Calculated properties

| formula | space group | system | theory | remark | result |
|---|---|---|---|---|---|
| amorphous oxide of Ga and Zn in the atomic ratio 2:1 | - | O atom (neighbours Ga at 1.79 Å (which has 4 O), Ga at 1.95 Å (4 O), Zn at 1.99 Å (4 O); 2.53 Å from the defect) at an O vacancy holding one H (charge -1; as H on metal; the missing O was bonded to 3 Ga; nearest metals Ga at 1.5 Å, Ga at 2.0 Å, Zn at 2.7 Å, Ga at 2.8 Å and Zn at 3.4 Å) | LAK ΔSCF on r2SCAN geometries | not checked against measurements; a learned potential made the glass; metals trap two of the electrons; without the cell's charged background, about 0.2 eV higher per unit of positive charge | core-level O 1s binding-energy shift (relative to its element's mean in the defect-free film) -0.74 eV |
| C | Fd-3m | B_C–B_C complex, charge -1, spin 1/2, about D3d symmetry, nucleus: C with 4 C at 1.54 to 1.55 Å, 2.85 Å from the atom with the most spin, mean of 6 alike | PBEsol on HSE06 geometries | - | isotropic ¹³C hyperfine coupling a -1.64 MHz; axial ¹³C hyperfine coupling b (A∥ = a + 2b) 0.33 MHz; net spin on the atom (in its Voronoi cell) 0.000 electrons |